amorphous TiSi2O6, one HCl molecule, at one cell's bottleneck, in a ring of 3 Ti, 3 Si and 6 O atoms, centred 2.05 Å from the nearest atom of the undisturbed glass, closest contact H to O 2.16 Å by transition-state theory on r2SCAN+rVV10 (remark: not checked against measurements; a learned potential made the glass; may hold only below about 10^5 Pa; for the intact gas, which may also react with the glass; uncertain by an order of magnitude or more; a real film may be far more permeable) → log10 of the permeability in mol/(m s Pa) (that cell's, dilute gas, 25 °C) -42.3
GeS2 with an amorphous structure, one HCl molecule by transition-state theory on r2SCAN on r2SCAN+rVV10 geometries (remark: not checked against measurements; a learned potential made the glass; may hold only below about 10^4 Pa; for the intact gas, which may also react with the glass; may be too low, as a cell with no path isn't counted; uncertain by an order of magnitude or more; a real film may be far more permeable; in some cells the top is approximate, as no saddle converged) → log10 of the permeability in mol/(m s Pa) (dilute gas, 25 °C, median over 4 cells) -26.6
Zr2Al2O7 with an amorphous structure, one N2 molecule by transition-state theory on PBE0-D3(BJ) on r2SCAN+rVV10 geometries (remark: not checked against measurements; a learned potential made the glass; for the intact gas, which may also react with the glass; uncertain by an order of magnitude or more; a real film may be far more permeable; in some cells the gas is partly an ion, which semilocal DFT favours, or one of the path's saddles is unconfirmed, so the barrier may be too low, or a lower path may be missing, or the barrier is only a lower bound for its path) → log10 of the permeability in mol/(m s Pa) (dilute gas, 25 °C, median over 5 cells) -103.1, log10 of the permeability in mol/(m s Pa) (dilute gas, 200 °C, median over 5 cells) -70.8, log10 of the permeability in mol/(m s Pa) (dilute gas, 400 °C, median over 5 cells) -54.4
Nb2O5 with an amorphous structure, one triplet O2 molecule by transition-state theory on r2SCAN on r2SCAN+rVV10 geometries (remark: not checked against measurements; a learned potential made the glass; the search can miss sites where the gas takes an electron or reacts; uncertain by an order of magnitude or more; a real film may be far more permeable; in some cells what the saddle joins is unconfirmed, or the top is approximate, as no saddle converged, or a lower path may be missing) → log10 of the permeability in mol/(m s Pa) (dilute gas, 25 °C, median over 5 cells) -46.2, log10 of the permeability in mol/(m s Pa) (dilute gas, 200 °C, median over 5 cells) -34.9, log10 of the permeability in mol/(m s Pa) (dilute gas, 400 °C, median over 5 cells) -29.2